Computed values

DFT-PBE gives CuO (P4₂/mmc) a density of states within about 0.2 eV of the Fermi energy of 0.565 states/eV per atom and a mean carrier speed at the Fermi energy of 2.909 10⁵ m/s. LAK gives SrHfTaNbO8 (Cm) (remark: doubtful: it includes the strain energy of another functional's geometry) an E_f of -3.35 eV atom⁻¹. DFT-PBEsol predicts that the (11-20) surface of MgIn2TiN4 (P-6m2) (5.3 Å film) has an E_surf of 1.51 J m-2. Experimentally, the (110) surface of GaSb (F-43m) has an ionisation energy of 4.79 eV (single crystal, (110) face, 1x1 surface). hybrid DFT (HSE06) predicts that a (1 1 0)-oriented surface of zinc blende GaSb (film 8.6 angstroms in thickness) has an ionisation energy of 4.92 eV. vdW-DF-C09 gives a two-dimensional (2D) nanosheet of ordered WS₁.₅Te₀.₅ (Pmc2₁) (1 ML) (remark: doubtful) an ionisation energy of 4.96 eV. DFT-PBEsol gives Ga₂Li₃Ag₃ (P6̄m2) a unit-cell parameter a of 5.664 Å and a c-axis lattice parameter of 4.478 Å. DFT-PBE gives a (112̄0)-oriented surface of ordered Zr₀.₅Ti₀.₅N (P6̄m2) (film 4.6 angstroms in thickness) a density of states within about 0.2 eV of the Fermi energy of 0.676 states/eV per atom. MACE-MPA-0 (machine-learned potential) predicts that a (1 0 0)-oriented surface of o-HfO₂ (Pca2₁) (film 7.8 angstroms in thickness) has an E_surf of 2.59 J m-2. DFT-PBE predicts that Sr₂OS (R3̄m) has an average volume per atom of 22.5 Å^3/atom. DFT-PBEsol gives the (010) surface of HfZrNbN3 (Imm2) (8.9 Å film) a nearest-neighbor distance averaged over all atoms of 2.182 Å, a separation of the film's two opposite outermost atomic planes of 6.980 Å and a closest atom–atom distance of 2.119 Å. HSE06@PBE gives a (0 1 0)-oriented surface of HfK₄CS₆ (Imm2) (film 17.0 angstroms in thickness) an ionisation energy of 5.24 eV. PET-MAD-S 1.6 (machine-learned potential) gives a (112̄0)-oriented surface of Al₂In₃P₃As₂ (R3m) (film 6.1 angstroms in thickness) an E_surf of 0.74 J m-2. B3LYP gives an In_Mg center in CdI2-type MgBr₂ (-0.5% equibiaxial strain parallel to (0001), In doping level 11.1%) (remark: doubtful) a total magnetic moment per cell of 1 Bohr magnetons. DFT-PBEsol predicts that the (010) surface of Ga3PAsSb (Imm2) (4.1 Å film) has a nearest-neighbor distance averaged over all atoms of 2.391 Å, a separation of the film's two opposite outermost atomic planes of 4.319 Å and a closest atom–atom distance of 2.276 Å. DFT-PBE gives a (1 0 0)-oriented surface of AlLaO₃ (I4/mcm) (film 8.1 angstroms in thickness) an electron affinity (EA) of 2.38 eV. AM05 gives the (001) surface of tetragonal WSi2 (I4/mmm) (7.8 Å film) a density of states within about 0.2 eV of the Fermi energy of 0.600 states/eV per atom. DFT-PBE predicts that InPb3Al8 (P-3m1) has an average volume per atom of 22.3 Å^3/atom. DFT-PBEsol gives a (1 1 0)-oriented surface of rock salt ScN (film 7.9 angstroms in thickness) an E_surf of 3.04 J m-2. PBE+D3(BJ) gives a neutral V_Te center (next to 3 Sb and 3 Sn) in a sheet of BiSnSbTe₄ (28-atom simulation cell) a calculated E_gap (HOMO-LUMO) of 0.163 eV. DFT (r2SCAN) predicts that the (001) surface of WCr2Si6 (C222) (19.2 Å film) (remark: doubtful) has a vacuum work function of 4.14 eV. SevenNet-0 (machine-learned potential) gives a neutral V_Al center in AlGaIn₂N₄ (P3m1) (32-atom host supercell, chemical potentials taken from the elemental phases) a ΔE_f of 8.29 eV. vdW-DF predicts that a (0 0 1)-oriented surface of ZrSi2-type HfSi₂ (film 7.3 angstroms in thickness) (remark: doubtful) has a density of states within about 0.2 eV of the Fermi energy of 0.353 states/eV per atom. revTPSS predicts that TaWO4 (Cmmm) (remark: doubtful: the cell's symmetry or starting geometry may have kept it from a lower structure) has a density of states within about 0.4 eV of the Fermi energy of 0.408 states/eV per atom. DFT (r2SCAN) predicts that ZrW₂HfSi₄ (Pm) has a density of states within about 0.4 eV of the Fermi energy of 0.458 states/eV per atom.